Simulation summary

| formula | theory | freeze-out temp. [K] |
|---|---|---|
| InP with 2.3×10¹³ cm⁻³ Mg at +0.6% strain | effective-mass theory with HSE06 parameters and dopant level, in ionisation statistics | 40.6 |
| germanium-doped GaAs with a dopant concentration of 2.3×10¹³ cm⁻³ under an applied strain of +0.6% | effective-mass theory with HSE06 parameters and dopant level, in ionisation statistics | 36.8 |